First-principles data

Al₃Mo₂Ti₇ (space group I4/mmm); r2SCAN meta-GGA; shear modulus of elasticity 59 GPa; Young's modulus E 156 GPa
InLaMg (space group P-62m); r2SCAN meta-GGA; shear modulus of elasticity 34 GPa; Young's modulus E 84 GPa